Calculated properties

At the DFT-r2SCAN level, BeCN₂ (I-4m2) shows an energy of formation of -0.5 eV per atom.
At the DFT-r2SCAN level, scandium disilicate (Sc₂Si₂O₇) (P2₁/c) shows an energy of formation of -3.4 eV per atom.
According to r²SCAN+rVV10, ErNaP₂S₆ (P-1) has an energy of formation of -1.1 eV per atom.
According to DFT-r2SCAN, Sc16SnGe15O56 (R-3m) has an energy of formation of -2.8 eV per atom.